Si in Fd-3m, tellurium replacing silicon at the Shockley partial of 90° character, Burgers vector 1/6⟨112⟩, line along ⟨110⟩, glide plane (111), core structure: glide set, with the double-period reconstruction, one defect per 15.4 Å of line by HSE06 on r²SCAN geometries (remark: the same calculation in r2SCAN missed its lab check) → binding energy to the dislocation (positive = attractive) for a mid-gap Fermi level, charge state +1 at the core and +2 in the bulk 0.58 eV, E_b to the dislocation (q = +2, E_b > 0 attractive) 0.34 eV, E_b to the dislocation (q = +1, E_b > 0 attractive) 0.77 eV, E_b to the dislocation (q = 0, E_b > 0 attractive) 1.14 eV
Cu in Fm-3m, substitutional Al on the Cu site at the 1/2⟨110⟩ 60° dislocation, Burgers vector 1/2⟨110⟩, line along ⟨110⟩, glide plane (111), one defect per 7.6 Å of line by r²SCAN on PBEsol geometries (remark: this method missed its lab check) → binding energy to the dislocation (positive = attractive) 0.10 eV
GaAs in F-43m, Si substituting for As at the Ga core of a 30° Shockley partial, Burgers vector 1/6⟨112⟩, line along ⟨110⟩, glide plane (111), core structure: glide set, with its core atoms paired along the line, one defect per 16.0 Å of line by DFT-r2SCAN (remark: this method missed its lab check in Si; only the best place tried, as it's hardly bound or is repelled; includes the potential of a charged line, which depends on the cell) → binding energy to the dislocation (positive = attractive) for a mid-gap Fermi level, charge state +1 at the core and -1 in the bulk -0.06 eV
SiC in P63mc, O on C's site at the Si core of the basal 30° Shockley partial, 4H polytype, Burgers vector 1/3⟨1-100⟩, line along ⟨11-20⟩, glide plane (0001), core structure: glide set, with its core atoms paired along the line, one defect per 12.3 Å of line by HSE06 on r²SCAN geometries (remark: the same calculation in r2SCAN missed its lab check in Si) → defect–dislocation binding energy at E_F = E_V + 0.72 eV, positive for attraction 0.47 eV, defect–dislocation binding energy at E_F = E_V + 2.96 eV, positive for attraction 1.72 eV